{"formula": "rhombohedral Nb₄TiCN₄", "sg": "No. 160", "case": "at 7.5 GPa", "xc": "rev-vdW-DF2", "electronic DOS in a window of about ±0.2 eV centered on the Fermi energy [states/eV per atom]": 0.426}